{"compound": "intermetallic YHg", "space_group": "Pm-3m", "method": "GGA-PBE", "density of electronic states g(E) within roughly 0.2 eV on either side of the Fermi level [states/eV per atom]": 1.069, "avg. Fermi velocity vF [10⁵ m/s]": 3.533, "G_Hill [GPa]": 26.05, "Hill-averaged Young's modulus [GPa]": 68.99, "C11 [GPa]": 87.45, "C12 [GPa]": 54.38}
{"compound": "Hg₄SbB₃O₁₀", "space_group": "Cm", "method": "PBE+D4", "remark": "doubtful: it includes the strain energy of another functional's geometry", "ΔEf [eV per atom]": -1.3}
{"compound": "WAs", "space_group": "I41md", "method": "PET-MAD-S 1.6 (machine-learned potential)", "atomic volume [Å³/atom]": 16}
{"compound": "Rb₂PtC₂ (rubidium platinum carbide)", "space_group": "P-3m1", "method": "PW91", "remark": "doubtful", "harmonic average of the effective mass of holes over crystal directions [m_e]": 0.438}